DFT results

Task: estimate the optB86b-vdW result for a parallel bilayer of SnS2 on ZrS2 midway between AbC AbC and AbC BcA stacking (registry given bottom first, anions in caps, strained to a shared lattice constant a) (remark: not checked against measurements).
Answer: electrostatic potential difference (vacuum above minus vacuum below) -7.8 mV

Q: What does r2SCAN+rVV10 give for Mg-Ta co-doped wurtzite AlN with 25% Mg and 12.5% Ta on the cation sites ((0001)-oriented film at +3% biaxial strain, single Al30Mg12Ta6N48 special quasirandom structure) (remark: this method missed its lab check)?
A: The high-frequency dielectric constant perpendicular to the c axis is 4.82 and the ε_∞ parallel to c is 5.21.

Task: estimate the r2SCAN ΔSCF on r2SCAN+rVV10 geometries result for a Hf atom (bonded to 4 I, and to 3 O of the surface) of intact adsorbed HfI4 on a-Al2O3 (7.2 OH/nm²) (adsorbed at a surface density of 0.90 × 10¹⁴ per cm²) (remark: its lab check passed, but had no case like this; one small patch, and a learned potential made the glass; the surface is metastable, as it has a lower form; its calibration, in a metal, may not carry over; a bond of the surface opens; less sure for a transition metal in a compound).
Answer: Hf 4f7/2 BE (vs. E_vac of the adsorbate-free surface, one-point calibration to experiment) 21.80 eV

Q: What does r2SCAN give for monoclinic Pd7Ga3 [C2/m, no. 12] (relaxed using the r2SCAN functional, b the shortest axis and a the longest)?
A: The ratio λ/⟨σ⟩ of mean free path to direction-averaged conductivity (constant λ) is 19.1 ×10⁻¹⁶ Ω m².

Task: estimate the HSE06 + Boltzmann transport with a constant mean free path result for tetragonal Hf2In5 [P4/mbm, no. 127] (r2SCAN-optimized geometry) (remark: not checked against measurements).
Answer: transverse orbital magnetoresistance Δρ/ρ at Bλ = 100 T nm (averaged over three axes) 3.5 %, transverse orbital magnetoresistance Δρ/ρ at Bλ = 1000 T nm (averaged over three axes) 79 %, longitudinal Lorentz-force magnetoresistance Δρ/ρ_0 (three-axis mean, B × mean free path = 100 T nm) 2.5 % and longitudinal Lorentz-force magnetoresistance Δρ/ρ_0 (three-axis mean, B × mean free path = 1000 T nm) 39 %

Q: What does PBEsol ΔSCF on r2SCAN+rVV10 geometries give for a surface Ir atom (bonded to H and 9 Ir; 0.1 Å above the adsorbate-free surface's top heavy atom) beside the adsorbed product of the step N2H4 → NHNH2* + H* (N2H4 dissociates at a bond to H) on uncovered (111) face of iridium (adsorbed at a surface density of 0.98 × 10¹⁴ per cm²) (remark: the product may have lower forms)?
A: The Ir 4f7/2 BE (vs. E_F, one-point calibration to experiment) is 60.53 eV and the XPS chemical shift of Ir 4f7/2 from the substrate component is -0.28 eV.

Q: What does PBE0-D3(BJ) give for the gas-phase reaction SiMe(OMe)3 + H2O → Si(OH)(OMe)3 + CH4?
A: The ΔH(298 K) of reaction is -104.1 kJ/mol and the molar reaction entropy Δ_rS_m at 298 K and 1 bar is -14 J/(mol K).

Q: What does a collision-limit estimate on ωB97M(2)//PBE0-D3(BJ) give for the gas-phase reaction VH4 → VH3 + H (remark: not checked against measurements)?
A: The upper limit of log10 k∞ (k∞ in s⁻¹) at 200 °C is -2.6, the upper limit of log10 k∞ (k∞ in s⁻¹) at 300 °C is 0.7 and the upper limit of log10 k∞ (k∞ in s⁻¹) at 400 °C is 3.0.

Q: What does PBEsol on r2SCAN geometries give for the neutral Ta vacancy (VTa) in hexagonal TaSi2 [P6222, no. 180] (remark: not checked against measurements)?
A: The formation energy referenced to bulk Ta is 3.29 eV.

Task: estimate the r2SCAN result for cubic W [Im-3m, no. 229] (under [210] uniaxial tensile stress).
Answer: transverse strain along [001] at 1% tensile strain -0.2 %, transverse strain along [001] at 2.5% tensile strain -0.6 %, transverse strain along [001] at 5% tensile strain -1.1 %, transverse strain along [001] at 7.5% tensile strain -1.6 %, transverse strain along [001] at 10% tensile strain -2.1 % and transverse strain along [001] at 12.5% tensile strain -2.7 %

Task: estimate the optB88-vdW//rev-vdW-DF2 result for Al(CH3CH(CH2)CH3)2Cl* → Al(CH3CH(CH2)CH3)2* + Cl* on the Al/Rh-terminated RhAl(110) surface (remark: the same calculation in rev-vdW-DF2 missed its lab check).
Answer: saddle-point energy with respect to the gaseous reactant -1.93 eV

Q: What does r2SCAN give for an O atom (bonded to 2 Ga and 2 Zn; 3.55 Å from the defect) at an O vacancy holding one H (charge +1; as H on metal; the missing O was bonded to 1 Ga and 3 Zn; nearest metals Ga at 1.8 Å, Zn at 1.9 Å, Zn at 2.4 Å, Zn at 3.0 Å and Zn at 3.2 Å) in amorphous Ga-Zn oxide (Ga:Zn = 1:2) (remark: not checked against measurements; a learned potential made the glass; without the cell's charged background, about 0.2 eV higher per unit of positive charge; with the core hole its sign may differ)?
A: The ΔE_B(O 1s, initial state) with respect to the pristine-film O average is -0.05 eV and the change in the atom's initial-state O 1s binding energy on introducing the defect is -0.07 eV.

Task: estimate the HSE06 on r2SCAN geometries result for an In atom (bonded to 6 O; 3.41 Å from the defect) at interstitial H (charge -1; as a hydroxyl; nearest metals Zn at 2.6 Å, Zn at 2.7 Å, In at 2.7 Å, Ga at 3.1 Å and Ga at 3.3 Å) in amorphous-phase InGaZnO4 (remark: such values missed their lab check, which had only other elements; a learned potential made the glass; metals trap two of the electrons, and in HSE06 such forms are almost never as stable as charge +1; includes a lasting rearrangement of the glass).
Answer: C_Q(¹¹⁵In) -146 MHz

Q: What does r2SCAN+rVV10 give for a (111) superlattice composed of the perovskites SrTiO3 and LaScO3 (layers alternately 1 and 1 cation planes thick, stress-free, Pc space group) (remark: not checked against measurements)?
A: The effective number of nearest neighbors around La is 7.6, the largest La displacement magnitude u_max from ideal positions is 0.19 angstrom, the mean Sc–X distance (X = bonded atom) is 2.084 angstrom, the shortest Sc bond length is 2.079 angstrom, the effective number of nearest neighbors around Sc is 6 and the largest Sc displacement magnitude u_max from ideal positions is 0.02 angstrom.

Task: estimate the HSE06 result for Pd incorporated on the Hf sublattice (PdHf) in monoclinic HfO2 (ground-state structure at each charge state q) (remark: not checked against measurements).
Answer: lowest principal value of the force dipole tensor at defect charge q = -2, Fermi level at the top of the valence band (positive when it dilates the crystal) 0.0 eV, elastic dipole tensor, middle principal component, q = -2, E_F at VBM, positive if the defect expands the lattice 8.9 eV and P_1 in the -2 charge state for E_F = E_v (elastic dipole principal values ordered P_1 ≥ P_2 ≥ P_3, positive for dilatation of the crystal) 14.0 eV

Task: estimate the r2SCAN with HSE06 band edges result for P at an interstitial site (P(i)) in monoclinic ordered Sc0.125Al0.875N [Cm, no. 8] (chemically ordered alloy, growth conditions giving the lowest formation energy, Δμ(P) = -0.12 eV with respect to elemental P) (remark: a lower state may be missing; not converged with the cell's size; the host itself is unstable; the chemical potentials are unsure; not checked against measurements).
Answer: formation energy at the VBM for charge state -2 15.13 eV